1. undoped tetragonal Hf₀.₂₅Zr₀.₇₅O₂ (P42/nmc) with charge-uncompensated vacancies on 6.25% of O sites, no applied stress, one SQS realization with cell contents Zr₂₄Hf₈O₆₀: DFT-HSE06 (remark: not checked against measurements) orientationally averaged ε_∞ 5.47
2. ZnS in F-43m, coherent twin boundary on (111), a rotation twin, with 10×10²⁰ free electrons per cm³: HSE06 on r2SCAN geometries (remark: not checked against measurements; the cell has little or no gap) fault energy per unit area 7.1 mJ/m²
3. 4H-silicon carbide in P6₃mc, Si-site Cu (CuSi), Wyckoff 2b site with 4 C neighbours, mean distance 1.89 Å, under the most favourable growth conditions, Δμ_Cu = 0 eV and Δμ_Si = -0.59 eV relative to the elemental phases: r2SCAN with HSE06 band edges (remark: an unsure finite-size correction; not checked against measurements) E_f(q = -3, E_F = E_VBM) 11.09 eV
4. β-silicon nitride in P6₃/m, defect pair of N-site C and Si-site Ge (CN–GeSi), charge +1, C1 symmetry, atom: the defect's C, with 1 N, 2 Si and 1 Ge as neighbours: DFT-r2SCAN ω_E (stiffest axis, all other atoms clamped) 820 cm-1, middle principal Einstein frequency of the atom with the rest of the lattice held fixed 805 cm-1, single-atom vibrational frequency in the softest direction with all other atoms frozen 562 cm-1
5. ZrCl4 adsorbed on bare bixbyite Y2O3(111), coverage 0.52 per nm², intact: RPBE-D3//r2SCAN+rVV10 (remark: not checked against measurements) electronic adsorption energy ΔE_ads, exothermic negative -3.33 eV
6. aqueous cleavage of the Si-O bond of Si(CH3)2(CH2OC(O)(C(CH3)(=CH2)))-OCH3 by acid hydrolysis with H3O⁺, 1 M etchant, 3 more waters treated explicitly, associative channel: ωB97M-V/SMD//B3LYP-D4 (remark: this method missed its lab check) in vacuo electronic energy contribution to the free energy of activation at 25 °C -67.8 kJ mol⁻¹, continuum solvation contribution to ΔG‡ at 25 °C 49.8 kJ mol⁻¹, ZPE contribution to ΔG‡ at 25 °C 11.0 kJ mol⁻¹, ΔH_therm contribution to ΔG‡(25 °C) -5.3 kJ mol⁻¹, entropic component of the activation free energy (−TΔS, 25 °C) 67.9 kJ mol⁻¹
7. free pair of neutral antimony and rhenium atoms, lowest-lying state found, unrestricted orbitals: scalar-relativistic MP2 (remark: less sure, as one determinant describes the pair poorly; unlike r2SCAN's) difference between the numbers of majority- and minority-spin electrons at 2.4 Å 2
8. the gas-phase reaction InMe2Br → InMeBr + Me: a collision-limit estimate on CCSD(T)//PBE0-D3(BJ) (remark: not checked against measurements) log10 of the upper-bound first-order rate constant (s⁻¹) in the high-pressure limit at 200 °C -10.3, log10 of the upper-bound first-order rate constant (s⁻¹) in the high-pressure limit at 300 °C -5.3, log10 of the upper-bound first-order rate constant (s⁻¹) in the high-pressure limit at 400 °C -1.8
9. the gas-phase silylation CuCl + Si2H6 → Cu(SiH3) + SiH3Cl: ωB97X-D3(BJ) r(Cu–Si) for the bond formed in the first product 2.25 Å, Cu-Si Mayer BO (bond formed, product 1) 1.07, Hirshfeld charge of Cu in the first product 0.23 e, length of the new silicon–chlorine bond in the second reaction product 2.05 Å, MBO of the newly formed Si–Cl bond in product 2 1.13, charge on the silicon centre in the second product by Hirshfeld partitioning 0.34 e
10. the gas-phase reaction HfCl3I → HfCl2I + Cl: PBE0-D3(BJ) d(Hf-Cl) to the leaving ligand in the reactant 2.300 Å, overall Wiberg-Mayer bond order between the leaving ligand and the rest of the complex 1.09, relaxed bond stiffness (inverse compliance) of the bond being cleaved 263 N/m, net Bader charge on the leaving group in the reactant -0.60 e, D_e to unrelaxed fragments 531 kJ mol⁻¹
11. pristine (100) facet of Cu, ordered monolayer of the amine C8H19N (R-NH2 → RNH2*, R = octyl), Γ = 4.51 molecules nm⁻², 2/cell: rev-vdW-DF2 (remark: this kind of calculation missed its lab check; such changes were mostly too negative; not every molecule is bonded to the surface) WF shift vs. uncoated substrate -1.67 eV
12. Si2N2O in Cmc21, interstitial H next to interstitial H, charge +1, spin 1/2, about C1 symmetry, nucleus: O with 2 Si at 1.62 to 1.63 Å, 2.42 Å from the atom with the most spin: DFT-HSE06 (remark: this charge is never the stable one) p contribution to the site's PAW-sphere spin magnetisation 0.017 electrons
13. polar o-phase (Pca21) Hf₀.₅Zr₀.₅O₂ (101) film with 12 layers of metal ions and vacuum on both sides, polarization along the c axis, alternating Hf/Zr layers, bare surfaces: r2SCAN+rVV10 (remark: this method missed its lab check; it may have no barrier to the lower form; only metastable) Δd_1,2/d_bulk (cation layers counted from the positive-polarization face) -26.0 %, Δd_2,3/d_bulk (cation layers counted from the positive-polarization face) 13.4 %, Δd_3,4/d_bulk (cation layers counted from the positive-polarization face) -5.7 %, Δd_4,5/d_bulk (cation layers counted from the positive-polarization face) 1.7 %, Δd_5,6/d_bulk (cation layers counted from the positive-polarization face) 0.7 %, Δd_6,7/d_bulk (cation layers counted from the positive-polarization face) 1.0 %
14. gaseous RuF: PBE0-D3(BJ) (remark: spin-orbit coupling is treated only roughly) d(Ru-F), centre to ligand 1.903 Å, IAO charge on the central Ru 0.62 e, QTAIM charge on the central Ru 0.67 e
15. CuCl₂(001) slab, reaction CuH* + Cl* + H2(g) → CuH2* + HCl(g) at a top Cu atom (originally bonded to 4 Cl), surface area of 1.67 nm² per cell: HSE06-D3(BJ)//r2SCAN+rVV10 (remark: not checked against measurements; a lower magnetic state may exist; a state may be metastable; an electron also moves, which the equation doesn't show; electrons also move or pair; includes a rearrangement of the surface; its electronic state is in doubt) reaction energy of ligand uptake 0.33 eV
16. bare C54-phase TiSi₂(001), Al atom (bonded to O and 2 C, and to Si and 2 Ti of the surface) of intact adsorbed AlMe2(OiPr), θ = 0.64 nm⁻²: r2SCAN+rVV10 (remark: the thin slab distorts; the surface is metastable, as it has a lower form; a bond of the surface opens) length of the Al–O bond 1.89 Å, length of the shortest aluminum–carbon bond 2.05 Å, longest Al–C bond length 2.09 Å, adsorbate–substrate bond distance d(Al–Si) 2.60 Å, closest Al–Ti contact distance to the surface 2.92 Å, largest Al(adsorbate)–Ti(surface) bond distance 3.01 Å
17. the gas-phase dissociative electron attachment e⁻ + CS2 → CS⁻ + S: PBE0-D3(BJ)//ωB97X-D3(BJ) (remark: not checked against measurements) minimum energy thermochemically required for the reaction at 0 K 4.65 eV
18. O at an interstitial site in a-InGaZnO₄, site with a peroxide configuration at q = 0, O–Ga = 1.91 Å and O–In = 2.63 Å on one O, O–In = 2.17 and 2.24 Å on the other, E_F at the CBM, referenced to ½O₂: HISS (remark: a learned potential made the glass; not checked against measurements, and a related check on crystals missed; one site in one model) E_f (q = 0) 0.84 eV
19. amorphous In-Ga-Zn oxide (In:Ga:Zn = 1:3:6), O atom (neighbours Ga at 1.85 Å (which has 4 O), Ga at 1.85 Å (3 O), In at 2.19 Å (4 O); 2.29 Å from the defect) at an O vacancy holding one H (charge 0; as H on metal; the missing O was bonded to 2 In, 1 Ga and 1 Zn; nearest metals In at 1.9 Å, Zn at 2.0 Å, Ga at 2.6 Å, In at 2.6 Å and Zn at 3.0 Å): DFT-r2SCAN (remark: not checked against measurements; a learned potential made the glass; this form is never the stable one in HSE06) ¹⁷O Fermi contact term -42.0 MHz, ¹⁷O HFC tensor principal value of least magnitude -32.8 MHz, oxygen-17 principal hyperfine parameter A of intermediate magnitude -33.1 MHz, ¹⁷O hyperfine tensor eigenvalue of greatest magnitude -60.1 MHz
20. oxygen-deficient Y-doped rutile TiO₂ (2 Ti-site Y and 1 O vacancy in 8 f.u.), lowest arrangement found, (110) film clamped to the lattice of SnO2, space group Imm2, the ideal rutile cell's axes a ≤ b: DFT (LDA) (remark: the same calculation in r2SCAN+rVV10 missed its lab check; for one orientation of the dopants; r2SCAN+rVV10 missed a lab check of how strain shifts anatase's soft mode; undoped rutile TiO2 comes out much too soft) soft-mode frequency ω_s in the a direction 77 cm-1, b-axis soft-mode frequency 77 cm-1, frequency of the soft mode polarized along c 84 cm-1, soft-mode fraction of the ionic dielectric constant along a 0.15, relative contribution of the soft mode to the lattice dielectric constant along b 0.15, soft-mode dielectric strength normalised to the sum over all polar phonons (E ∥ c) 0.22
21. a-SiO₂ with a surface OH coverage of 4.1 per nm², reaction O-H* + HfCl4 → O-HfCl3* + HCl at a full inhibitor layer of 1,2,4-triazole (bound by triazole + OH* → C2H2N3* + H2O; 3.4 per nm²), less one molecule per cell,, cell footprint 1.45 nm², gas pressure set to 10 Pa: transition-state theory on rev-vdW-DF2//r2SCAN+rVV10 (remark: not checked against measurements; one patch of a glass that a learned potential made; the slab has a lower form; with estimated vibrations) log10 of the site-normalized net reaction rate in s⁻¹ at 150 °C, with competing channels neglected 3.5, log10 of the site-normalized net reaction rate in s⁻¹ at 250 °C, with competing channels neglected 4.0, log10 of the site-normalized net reaction rate in s⁻¹ at 350 °C, with competing channels neglected 3.6
22. adlayer of MoCp on Si-terminated hexagonal MoSi2(10-11), in-plane cell area 1.07 nm²: RPBE//rev-vdW-DF2 (remark: not checked against measurements) mean energy of formation per adsorbate from Mo(s), CH₄(g) and H₂(g) at 0.9 per nm² 5.43 eV, mean energy of formation per adsorbate from Mo(s), CH₄(g) and H₂(g) at 1.9 per nm² 5.61 eV, mean energy of formation per adsorbate from Mo(s), CH₄(g) and H₂(g) at 2.8 per nm² 5.81 eV
23. free pair of neutral niobium and lanthanum atoms, lowest-energy electronic solution found: scalar-relativistic r2SCAN energy of the next electron configuration found above the lowest at 0.35 Å separation 0.27 eV, energy of the next electron configuration found above the lowest at 0.45 Å separation 0.01 eV, energy of the next electron configuration found above the lowest at 0.6 Å separation 0.02 eV, energy of the next electron configuration found above the lowest at 0.7 Å separation 0.83 eV, energy of the next electron configuration found above the lowest at 1.2 Å separation 0.14 eV, energy of the next electron configuration found above the lowest at 1.3 Å separation 0.01 eV
24. bare Cu(111) versus methylated amorphous SiO₂ (a model of SiOCH), with 2.8 Si-CH₃ and 1.4 OH per nm², initial uptake of dicarbonyl(cyclopentadienyl)(ethyl)ruthenium after the inhibitor bis(dimethylamino)dimethylsilane (100 Pa; a layer with a one-molecule gap in each cell wherever it stays, which leaves SiOCH with none), p_precursor = 10 Pa: transition-state theory on r2SCAN+rVV10 (no better than guessing on published processes) (remark: this method missed its lab check on sticking probabilities; first steps on ideal surfaces, not a film's selectivity; one patch of a glass that a learned potential made; the limits are for a further step that takes 1 s or no time; the slab may have a lower form; this approach missed its lab check on selectivity; uptake on Cu(111) may be too low) lower limit of log10 of the uptake-rate ratio Cu(111)/SiOCH at 150 °C 10.4, lower limit of log10 of the uptake-rate ratio Cu(111)/SiOCH at 250 °C 5.3, lower limit of log10 of the uptake-rate ratio Cu(111)/SiOCH at 350 °C 3.7, upper bound of log_10(r_Cu(111)/r_SiOCH), r = uptake rate, at 150 °C 15.0, upper bound of log_10(r_Cu(111)/r_SiOCH), r = uptake rate, at 250 °C 12.2, upper bound of log_10(r_Cu(111)/r_SiOCH), r = uptake rate, at 350 °C 10.0